Q: What does PBEsol ΔSCF on r²SCAN+rVV10 geometries give for an N atom (in C4H12N2Si; bonded to 2 C and Si; N-C 1.45 Å, N-Si 1.71 Å) of the adsorbed product of the step N-SiH(NMe2)2* + H → N-SiH(NMe2)(NMeCH2)* + H2 (earlier: SiH(NMe2)3 binds at N-H and loses NMe2 as HNMe2) on β-Si3N4(0001) with 6.0 NH2 and 6.0 NH per nm² (coverage 0.67 per nm²) (remark: its lab check passed, but had no case like this; the product may have lower forms)?
A: The core-level N 1s binding energy (from the vacuum level of the adsorbate-free surface, calibrated to one measured line) is 402.82 eV and the core-level N 1s binding-energy shift (relative to the substrate's own line) is 2.27 eV.

Task: estimate the r²SCAN result for an In atom (bonded to 5 O; to 6 O without the defect; 2.39 Å from the defect) at an O vacancy (charge 0; the missing O was bonded to 2 In and 1 Ga; nearest metals Ga at 1.5 Å, In at 1.9 Å, In at 2.4 Å, In at 3.2 Å and Ga at 3.3 Å) in amorphous In-Ga oxide (In:Ga = 2:1) (remark: not checked against measurements; a learned potential made the glass; with the core hole its sign may differ).
Answer: initial-state In 1s binding-energy shift (relative to its element's mean in the defect-free film) -0.21 eV and initial-state In 1s binding-energy shift (relative to the same atom without the defect) 0.36 eV

Q: What does r²SCAN+rVV10//rev-vdW-DF2 give for CNH adsorbed on Si/Ti-terminated Ti5Si3(0001) (remark: the same calculation in rev-vdW-DF2 missed its lab check; run without spin, with rev-vdW-DF2's change with spin added; the program warned about an electronic state; an adsorbed atom has sunk below the surface)?
A: The formation energy (against CH4(g), NH3(g) and H2(g)) is 0.05 eV.

Q: What does r²SCAN with a full core hole give for an O atom (neighbours Zn at 1.95 Å (which has 3 O), Zn at 1.99 Å (4 O), Ga at 2.06 Å (5 O), Zn at 2.11 Å (5 O); 2.63 Å from the defect) at an O vacancy (charge +2; the missing O was bonded to 4 Zn; nearest metals Zn at 2.2 Å, Zn at 2.6 Å, Zn at 2.8 Å, Ga at 3.1 Å and Zn at 3.3 Å) in amorphous gallium-zinc oxide (1:2 Ga:Zn) (smeared by 1 eV, energy axis anchored to the peak position measured for ZnO) (remark: not checked against measurements; a learned potential made the glass; includes a lasting rearrangement of the glass)?
A: The peak cross-section of the O K-edge absorption (1st of 3 peaks) is 1.26 Mb, the peak cross-section of the O K-edge absorption (2nd of 3 peaks) is 0.67 Mb and the peak cross-section of the O K-edge absorption (3rd of 3 peaks) is 0.44 Mb.

Q: What does r²SCAN+rVV10 give for the band of the Si-O stretch of O bonded to Mo and Si (mixed with the Mo-O stretch of O bonded to Mo and Si; motion of the slab's own bonds; one mode per cell) at the reacting site after the step O-H* + MoO2Cl2 → O-MoO2Cl* + HCl on OH/Si(111) at 1 ML coverage (one OH atop each surface Si) (1.2 nm² per periodic cell) (remark: not checked against measurements; an idealized termination; the product may have lower forms)?
A: The infrared intensity (per cell, field normal to the surface) is 1.5 km/mol.

Q: What does r²SCAN give for an ordered alloy with Hf on 1 of 16 Cu sites in Cu [Fm-3m] (neutral Cu15Hf cell of symmetry Im-3m, in tension along [110], other stresses relaxed)?
A: The transverse strain (perpendicular to the load and to [001], at 1% tensile strain) is 0.2 %, the transverse strain (perpendicular to the load and to [001], at 2.5% tensile strain) is 0.5 %, the transverse strain (perpendicular to the load and to [001], at 3.8% tensile strain) is 0.9 %, the transverse strain (perpendicular to the load and to [001], at 4.4% tensile strain) is 1.0 %, the transverse strain (perpendicular to the load and to [001], at 5% tensile strain) is 1.2 % and the transverse strain (perpendicular to the load and to [001], at 5.5% tensile strain) is 1.4 %.

Task: estimate the RPBE//rev-vdW-DF2 result for the reaction Cu(hfac)(cod)* → Cu(hfac)* + cod* on Al/Cu-terminated θ-CuAl2(101) (cod: 1,5-cyclooctadiene, hfac: hexafluoroacetylacetonate) (remark: it probably has a faster way to split).
Answer: activation barrier from the adsorbed reactant 0.28 eV and energy of the transition state relative to the gas-phase reactant 0.03 eV

Task: estimate the DD-PBE0 on r²SCAN geometries result for a single interstitial Mg atom in a-La2Si2O7 (in charge state +2, mean value across supercells) (remark: not checked against measurements; a learned potential made the glass; a lower path may be missing; the glass settles at the lowest site, which raises the barrier).
Answer: barrier to migrate 10 Å from its lowest site 3.04 eV

Q: What does DD-r²SCAN give for an In vacancy neighboring Zn-site Al in InGaZnO4 [P2/m, monoclinic] (cation-ordered structure, In site coordinated by 6 O, average distance 2.19 Å, total magnetic moment 1 μB for q = +1 and 2 μB for q = 0, metastable configuration for q = +1) (remark: the same atoms are lower as another defect; may be a broken-symmetry spin state; one charge is never the lowest (negative U); the spin is unsure; such values missed their lab check)?
A: The vertical emission energy if radiative (electron capture at charge +1) is 1.43 eV and the vertical photoionization energy (hole release from charge +1) is 2.66 eV.

Task: estimate the ωB97M-V//ωB97X-D3(BJ) result for the reactant complex of the gas-phase ligand exchange Ni(EtCp)2 + AlCl3 → Ni(EtCp)Cl + Al(EtCp)Cl2 (triplet) (remark: not checked against measurements).
Answer: enthalpy at 298 K relative to the separated reactants -89.8 kJ/mol

Q: What does ωB97M-V//ωB97X-D3(BJ) give for the reactant complex of the gas-phase protolysis Ir(Me-amd)(CO)2 + HCl → IrCl(CO)2 + HMe-amd (singlet; HMe-amd: N,N'-dimethylacetamidine, Me-amd: N,N'-dimethylacetamidinate) (remark: not checked against measurements)?
A: The enthalpy at 298 K relative to the separated reactants is -30.1 kJ/mol.

Task: estimate the r²SCAN+rVV10 on r²SCAN geometries result for a single interstitial Rh atom in a-La2O3 (charge q = +2, EF − E_VBM = Eg/2, mean of the per-cell minimum-energy sites) (remark: not checked against measurements; a learned potential made the glass; the glass settled further in some cells).
Answer: solution energy (against bulk Rh) 1.42 eV and solution energy (against a free Rh atom) -4.36 eV

Q: What does HSE06 give for Be on C's site next to N on C's site in C [Fd-3m] (in its lowest form at each charge)?
A: The relaxation volume (charge -1, Fermi level at the valence band top) is 3.0 Å³, the relaxation volume (charge -1, Fermi level at the conduction band bottom) is 2.1 Å³, the slope of the formation energy with tensile biaxial strain in the (001) plane (charge -1, Fermi level at the valence band top) is -153 meV/%, the slope of the formation energy with tensile strain under uniaxial stress along [110] (charge -1, Fermi level at the valence band top, minimum over orientations) is -80 meV/% and the slope of the formation energy with tensile strain under uniaxial stress along [110] (charge -1, Fermi level at the valence band top, maximum over orientations) is -71 meV/%.

Q: What does DD-PBE0 on HSE06 geometries give for Al-site Y neighboring Al-site B in wurtzite AlN (charge -1, spin 1/2, about Cs symmetry, nucleus: Al with 4 N at 1.89 to 1.92 Å, 3.13 Å from the atom with the most spin, mean of 2 alike)?
A: The quadrupole coupling eQVzz/h of ²⁷Al is -2.41 MHz and the net spin on the atom (in its Voronoi cell) is 0.017 electrons.

Task: estimate the optB88-vdW on rev-vdW-DF2 geometries result for an ordered monolayer of the phosphonic acid C6H7O3P (R-PO(OH)2 → RPO3H* + ½ H2, R = phenyl) on pristine Ir(111) (4.49 × 10¹⁴ molecules/cm², 2 per cell) (remark: this kind of calculation missed its lab check; such changes were mostly too negative; noisy by about 0.05 eV).
Answer: change in work function on coating -2.50 eV

Q: What does PBEsol on r²SCAN geometries give for Ca diffusing by the vacancy mechanism in NiSi2 [Fm-3m, cubic] (substituting for Si, as a complex with a vacant Si site) (remark: not checked against measurements)?
A: The solute-vacancy binding energy (positive if they attract) is 1.19 eV.

Q: What does r²SCAN ΔSCF on r²SCAN+rVV10 geometries give for a surface O atom (bonded to 3 Al; 2.5 Å below the adsorbate-free surface's top heavy atom) beside intact adsorbed HfCl4 on hydroxylated (0001) surface of α-Al2O3 with OH coverages of 5.1 nm⁻² (terminal) and 5.1 nm⁻² (bridging) (coverage = 0.73/nm2) (remark: its lab check passed, but had no case like this; a bond of the surface opens)?
A: The core-level O 1s binding energy (from the vacuum level of the adsorbate-free surface, calibrated to one measured line) is 535.87 eV, the core-level O 1s binding-energy shift (relative to the substrate's own line) is -0.65 eV, the initial-state part of the O 1s shift (relative to the substrate's own line) is -1.02 eV and the final-state (screening) part of the O 1s shift (relative to the substrate's own line) is 0.37 eV.

Q: What does r²SCAN on HSE06 geometries give for Mn on Ga's site next to interstitial F in wurtzite GaN [P63mc] (charge -1, spin 2, about Cs symmetry)?
A: The net spin on all the F atoms is 0.01 electrons, the net spin on all the Ga atoms is 0.09 electrons, the net spin on all the Mn atoms is 3.69 electrons and the net spin on all the N atoms is 0.21 electrons.

Task: estimate the r²SCAN+rVV10//rev-vdW-DF2 result for the reaction HCOOH* → CHOH* + O* on Rh(111) precovered with 1.9 (MeCp) per nm² (1.57 nm² cell) (remark: the same calculation in rev-vdW-DF2 missed its lab check on clean surfaces' barriers; the slab's lower magnetic state isn't used).
Answer: activation barrier from the adsorbed reactant 0.93 eV, reverse activation barrier from the separately adsorbed products 0.88 eV and energy of the transition state relative to the gas-phase reactant 0.14 eV

Q: What does r²SCAN give for Zr on Sc's site next to a vacancy of O in cubic Sc2O3 [Ia-3] (charge -1, on the Sc site with 6 O at 2.08 to 2.16 Å, atom: O with 3 Sc at 2.07 to 2.16 Å and 1 Zr at 2.28 Å, 2.3 Å from the defect) (remark: the vacancy's electrons may be shared out unevenly)?
A: The Bader charge of O (ground state) is -1.39 e and the change in the Bader charge of O (from the perfect crystal) is -0.01 e.

Q: What does HSE06 ΔSCF on r²SCAN+rVV10 geometries give for a surface O atom (bonded to H and In, and to Ga of the adsorbate; 0.8 Å above the adsorbate-free surface's top heavy atom) beside the adsorbed product of the step O-GaEt2* + H2O → O-GaEt(OH)* + C2H6 (earlier: GaEt3 binds at O-H and loses Et as C2H6) on hydroxylated bixbyite In2O3(111), with 3.4 bridging OH per nm² (coverage 0.56 per nm²) (remark: its lab check passed, but had no case like this; the product may have lower forms)?
A: The core-level O 1s binding energy (from the vacuum level of the adsorbate-free surface, calibrated to one measured line) is 536.01 eV and the core-level O 1s binding-energy shift (relative to the substrate's own line) is 2.19 eV.

Q: What does GGA-PBEsol give for Mg-Hf co-doped wurtzite GaN with 16.7% Mg and 16.7% Hf on the cation sites (ε = -2% (biaxial), (0001) film, Ga32Mg8Hf8N48 SQS supercell, collective wurtzite-to-wurtzite inversion via the layered-hexagonal geometry) (remark: the same calculation in r2SCAN+rVV10 missed its lab check; real films switch at far lower fields)?
A: The intrinsic coercive field from the path's steepest slope (forward) is 33.9 MV/cm and the intrinsic coercive field from the path's steepest slope (backward) is 34.3 MV/cm.

Task: estimate the HSE06 result for a Si vacancy neighboring Si-site vanadium in 4H-SiC (first defect on the hexagonal (h) and second on the cubic (k) Si site, net magnetic moment 1 μB when the charge is -2 and 0 μB when it is -3) (remark: the spin is unsure; may be a broken-symmetry spin state).
Answer: mass-weighted displacement ΔQ between the charge states (-2/-3) 0.97 amu^½ Å and largest displacement of an atom between the charge states (-2/-3) 0.11 Å

Task: estimate the PBEsol on HSE06 geometries result for Hf-site Si neighboring Hf-site Si in HfO2 [Pca2_1, orthorhombic] (charge +1, spin 1/2, about C1 symmetry, nucleus: Hf with 7 O at 2.03 to 2.29 Å, 3.71 Å from the atom with the most spin) (remark: a lower, rearranged state exists; the electron may be partly the host's own).
Answer: net spin on the atom (in its Voronoi cell) -0.002 electrons